DFT results

We ran transition-state theory on r2SCAN+rVV10 on 1,2-ethanedithiol adsorbed on methylated amorphous SiO₂ with 2.8 × 10¹⁴ Si-CH₃/cm² and 1.4 × 10¹⁴ OH/cm² (SiOCH model) (A = 1.45 nm² per cell) (remark: not checked against measurements; one patch of a glass that a learned potential made; the slab may have a lower form) and found that its activation energy of non-dissociative desorption at 250 °C (Arrhenius) is 0.68 eV, its log10(A_des / s⁻¹) for molecular desorption at 250 °C is 16.3, its log10 of the rate coefficient for molecular desorption in s⁻¹ at 150 °C is 8.2, its log10 of the rate coefficient for molecular desorption in s⁻¹ at 250 °C is 9.8, its log10 of the rate coefficient for molecular desorption in s⁻¹ at 350 °C is 10.8 and its log10 of the rate coefficient for molecular desorption in s⁻¹ at 450 °C is 11.5.

When MoO2Cl2 adsorbed on a full inhibitor layer of bis(dimethylamino)dimethylsilane (bound by SiMe2(NMe2)2 + H* → SiC4H12N* + C2H7N; 1.8 per nm²), less one molecule per cell, on a-Al₂O₃ slab with 7.2 surface OH per nm² (A = 1.11 nm² per cell) is calculated with transition-state theory on ωB97M-V//r2SCAN+rVV10 (remark: not checked against measurements; one patch of a glass that a learned potential made; the slab has a lower form; with estimated vibrations), the activation energy of non-dissociative desorption at 400 °C (Arrhenius) is 1.38 eV, the log10 of the rate coefficient for molecular desorption in s⁻¹ at 250 °C is 4.4, the log10 of the rate coefficient for molecular desorption in s⁻¹ at 400 °C is 7.4 and the log10 of the rate coefficient for molecular desorption in s⁻¹ at 550 °C is 9.3.